DFT results

r²SCAN predicts that NaAgCdSeS [P3m1, no. 156] has a computed E_g (direct) of 0.163 eV.

MACE-MPA-0 (machine-learned potential) predicts that Mn2Fe3Pt3 [R3m, no. 160] has a bulk modulus B_0 of 134 GPa.

r2SCAN+D3(BJ) predicts that W3Se4STe [Cm, no. 8] (at 1 GPa) has a longest Te bond length in the first coordination shell of 2.710 Å and a volume change of -2.196 %.

r2SCAN+SOC gives Pd6AlSb [Amm2] a computed energy gap of 0.00 eV.

rVV10 predicts that HfZrTaS6 [Cm, no. 8] has a bulk modulus B_0 of 42 GPa.

PET-OMAD-S (machine-learned potential) predicts that Pb2Cd3SnTe6 [P3m1, no. 156] has a heat of formation of -0.30 eV/atom.

r²SCAN gives Sr2MgReO6 [I4/m, no. 87] a magnetic moment per atom of 0.10 μB/atom.

PBEsol predicts that IrHgS4 [P2/m, no. 10] has a DOS near E_F (about ±0.2 eV) of 0.451 states/eV per atom.

PBEsol gives PdAgZnAl [P4/nmm, no. 129] a volume per atom of 14.7 Å3/atom.

r²SCAN gives Ni3Au2Zn3 [P-4m2, no. 115] (+0.75% uniaxial strain along [001]) a mean transverse strain ε_trans of -0.301 %.

PET-OMat-S (machine-learned potential) gives ordered InAs0.2Sb0.8 [R3m, no. 160] a heat of formation of -0.12 eV/atom.

MS-B86bl gives Ag2Ta2Se5S [Cm, no. 8] a DOS near E_F (about ±0.2 eV) of 0.043 states/eV per atom.